Within r2SCAN, Nb5Si6Ti5 (space group No. 38) is found to have a N(E_F) of 0.71 per eV per atom.

Within r²SCAN+U, Ag2MnO6Te (space group No. 146) is found to have a conduction-band density-of-states effective mass of 0.38 m_0, a N_c at 300 K of 6e+18 per cm³, an E(next same-spin CB) − E(lowest CB) of 1.10 eV, an energy separation to the opposite-spin conduction band minimum of 0.12 eV, a hole effective mass of 3.5 m_0 and a hole density-of-states effective mass of 10 m_0.

Cr2CuO4 (space group No. 141) was studied in r²SCAN+U, where its valence band edge splitting ΔE_v between spin channels equals 0.71 eV and its onset of opposite-spin states above the bottom of the conduction band equals 2.19 eV.

The 121Sb Mössbauer resonance in DyO6SbSr2 (space group No. 14) was studied in r2SCAN, where its Sb Mössbauer isomer shift with respect to InSb equals 8.38 mm/s, its quadrupolar coupling constant at the Sb nucleus equals -0.36 mm/s, its EFG tensor eigenvalue V_zz for Sb equals 0.82 ×10²¹ V/m² and its asymmetry parameter of the electric field gradient at Sb equals 0.90.